Calculated properties

Calculations on an O atom (bonded to 3 Ga; 2.19 Å from the defect) at an O vacancy with one H 2.9 Å away (charge -1; as H on metal; the missing O was bonded to 3 Ga; the metals nearest to the vacant site are Ga at 1.6 Å, Ga at 1.6 Å, Ga at 2.1 Å, Ga at 3.4 Å and Ga at 3.4 Å) in amorphous Ga-Zn oxide (Ga:Zn = 5:1) with HSE06 on r2SCAN geometries (remark: such values missed their lab check; a learned potential made the glass; metals trap two of the electrons) yield a quadrupole coupling C_Q of ¹⁷O of 5.30 MHz.